{"compound": "tetragonal Ta₃Pt₄", "space_group": "I4/mmm", "method": "PET-OMAD-S (machine-learned potential)", "bulk modulus B0 [GPa]": 246}
{"compound": "monoclinic LaAg₅S₄", "space_group": "C2/m", "method": "PET-OMAD-S (machine-learned potential)", "bulk modulus B0 [GPa]": 60}
{"compound": "hexagonal Li₃PdGa₃Sn₂", "space_group": "P6̄2m", "method": "PET-MAD-S 1.6 (machine-learned potential)", "bulk modulus B0 [GPa]": 51}
{"compound": "tetragonal ZnTiGa₂", "space_group": "P4/mmm", "system": "lattice fixed to that of MgTiGa₂", "method": "WC", "bulk modulus B0 [GPa]": 73}
{"compound": "monoclinic CdGeBr₄", "space_group": "C2/m", "method": "rev-vdW-DF2", "bulk modulus B0 [GPa]": 19}
{"compound": "monoclinic Cu₄Sn₂SeSTe₄", "space_group": "Cm", "method": "PET-OMAD-S (machine-learned potential)", "bulk modulus B0 [GPa]": 56}
{"compound": "trigonal V₂Cr₄C₃N₃", "space_group": "P3m1", "method": "DFT-PBEsol", "bulk modulus B0 [GPa]": 364}
{"compound": "monoclinic Ag₂CuAl₂", "space_group": "C2/m", "method": "PET-OMat-S (machine-learned potential)", "bulk modulus B0 [GPa]": 96}
{"compound": "monoclinic HfSn₂S₆", "space_group": "C2/m", "method": "MACE-MPA-0+D3(BJ) (machine-learned potential)", "bulk modulus B0 [GPa]": 46}
{"compound": "monoclinic RhPbS", "space_group": "P2₁/c", "method": "PET-MAD-S 1.6 (machine-learned potential)", "bulk modulus B0 [GPa]": 100}
{"compound": "trigonal Zr₂PdNi₃Al₂", "space_group": "P3m1", "method": "PET-OMat-S (machine-learned potential)", "bulk modulus B0 [GPa]": 144}
{"compound": "C10H10AuN2Te8", "space_group": "P-1", "method": "rVV10", "bulk modulus B0 [GPa]": 13}
{"compound": "orthorhombic LaAuO₃", "space_group": "Ama2", "system": "lattice fixed to that of LaCuO₃", "method": "DFT-PBEsol", "bulk modulus B0 [GPa]": 154}
{"compound": "trigonal Mo₄S₇Te", "space_group": "P3m1", "method": "rVV10", "bulk modulus B0 [GPa]": 55}
{"compound": "W5Al2C3", "space_group": "R-3m", "method": "PET-OMat-S (machine-learned potential)", "bulk modulus B0 [GPa]": 216}
{"compound": "V5Pd", "space_group": "C2/m", "method": "MEAM (force field)", "remark": "doubtful: it relaxed to a cell whose proportions differ from the given one's by over 8%", "bulk modulus B0 [GPa]": 175}
{"compound": "orthorhombic CsKS", "space_group": "Pnma", "method": "PET-OMat-S+D3(BJ) (machine-learned potential)", "bulk modulus B0 [GPa]": 19}
{"compound": "Hf5Zn4Al", "space_group": "P4/mmm", "method": "DFT-r2SCAN", "bulk modulus B0 [GPa]": 124}
{"compound": "monoclinic Zr₄HfCrN₆", "space_group": "C2/m", "method": "PET-OMat-S (machine-learned potential)", "bulk modulus B0 [GPa]": 157}
{"compound": "rhombohedral Y₂IrPd₃", "space_group": "R3̄m", "method": "PET-OMat-S (machine-learned potential)", "bulk modulus B0 [GPa]": 132}
{"compound": "rhombohedral ZnAlAsSe", "space_group": "R3m", "method": "PET-OMat-S (machine-learned potential)", "bulk modulus B0 [GPa]": 60}
{"compound": "orthorhombic AuS₂Br", "space_group": "C222₁", "method": "PET-OMat-S+D3(BJ) (machine-learned potential)", "bulk modulus B0 [GPa]": 18}
{"compound": "tetragonal CrPt₄Zn", "space_group": "P4/mmm", "method": "DFT-HSE06", "remark": "not the ground state; doubtful", "bulk modulus B0 [GPa]": 215}
{"compound": "orthorhombic In₅Zn", "space_group": "Pmma", "method": "DFT-PBEsol", "bulk modulus B0 [GPa]": 45}
{"compound": "Mn3FeZn2Al2", "space_group": "Fmmm", "method": "DFT-r2SCAN", "bulk modulus B0 [GPa]": 118}
{"compound": "orthorhombic AtBr₂F", "space_group": "Cmc2₁", "method": "rVV10", "bulk modulus B0 [GPa]": 18}
{"compound": "cubic TiMnFePt", "space_group": "F4̄3m", "method": "DFT-PBEsol", "bulk modulus B0 [GPa]": 199}
{"compound": "trigonal CuZnTe₂", "space_group": "P3m1", "method": "SevenNet-l3i5 (machine-learned potential)", "bulk modulus B0 [GPa]": 45}
{"compound": "PbHgSe2", "space_group": "C2/m", "method": "MACE-MPA-0 (machine-learned potential)", "bulk modulus B0 [GPa]": 45}
{"compound": "orthorhombic SrCuMnGe₂", "space_group": "F222", "system": "F222-type ordering", "method": "PET-OMat-S (machine-learned potential)", "remark": "not the ground state", "bulk modulus B0 [GPa]": 59}
{"compound": "orthorhombic V₃Mn₄Ga", "space_group": "Pmmm", "method": "rVV10", "remark": "doubtful", "bulk modulus B0 [GPa]": 205}
{"compound": "orthorhombic Sn₂PbCdTe₄", "space_group": "Cmmm", "method": "DFT-r2SCAN", "bulk modulus B0 [GPa]": 46}